{"compound": "CoNiBe2", "space_group": "Pmc21", "method": "r²SCAN", "magnetic moment [μB per atom]": 0.00}
{"compound": "orthorhombic ZrCoP", "space_group": "Pnma", "method": "GGA-PBEsol", "magnetic moment [μB per atom]": 0.00}
{"compound": "monoclinic MgGa2GeN4", "space_group": "Pc", "method": "r²SCAN", "magnetic moment [μB per atom]": 0.00}
{"compound": "orthorhombic LaPtIr2O6", "space_group": "Cmmm", "method": "r²SCAN", "magnetic moment [μB per atom]": 0.00}
{"compound": "tetragonal Eu2AgInAs2H2", "space_group": "P-4m2", "method": "r²SCAN", "magnetic moment [μB per atom]": 1.75}
{"compound": "orthorhombic Ag2SiTe2Se", "space_group": "Cmc21", "method": "r²SCAN+rVV10", "magnetic moment [μB per atom]": 0.00}
{"compound": "orthorhombic Ba2BiSb2", "space_group": "Immm", "method": "r²SCAN+rVV10", "magnetic moment [μB per atom]": 0.00}
{"compound": "tetragonal ScAl7P8", "space_group": "P-4m2", "method": "r²SCANh", "magnetic moment [μB per atom]": 0.00}
{"compound": "ScTiGaAl5", "space_group": "P4/mmm", "method": "r²SCAN", "magnetic moment [μB per atom]": 0.00}
{"compound": "Hg3CdTe4", "space_group": "P-43m", "method": "r²SCAN+rVV10", "magnetic moment [μB per atom]": 0.00}
{"compound": "triclinic Rb4La2BiSbF16", "space_group": "P1", "method": "r²SCAN", "magnetic moment [μB per atom]": 0.00}
{"compound": "trigonal CsK2P", "space_group": "P-3m1", "method": "r²SCAN+rVV10", "magnetic moment [μB per atom]": 0.00}
{"compound": "orthorhombic BaIn4Te7", "space_group": "Pmn21", "method": "r²SCAN+rVV10", "magnetic moment [μB per atom]": 0.00}
{"compound": "orthorhombic Cr5O12", "space_group": "Pbcn", "method": "r²SCAN+U", "magnetic moment [μB per atom]": 0.00}
{"compound": "tetragonal CdZn2Ge3As2P4", "space_group": "I-42d", "method": "r²SCAN", "magnetic moment [μB per atom]": 0.00}
{"compound": "Hf3Zr4GeO16", "space_group": "P1", "method": "HSE", "magnetic moment [μB per atom]": 0.00}